DFT results

Task: estimate the r2SCAN result for monoclinic Al3In5N4P4 in Cm (remark: doubtful: it includes the strain energy of another functional's geometry).
Answer: enthalpy of mixing ΔH_mix from the R3m end members Al2NP and In2NP -9.267 meV/atom